* Mn2PBr (P3m1): TPSS (remark: doubtful: it includes the strain energy of another functional's geometry) enthalpy of formation -0.1 eV atom⁻¹
* MgMnO2 (No. 166): DFT-PBEsol (remark: not the ground state) enthalpy of formation -2.0 eV atom⁻¹
* BiCu3P (No. 25): PET-OMat-S (machine-learned potential) enthalpy of formation 0.1 eV atom⁻¹
* GeS6SiSn (No. 9): DFT-PBE enthalpy of formation -0.4 eV atom⁻¹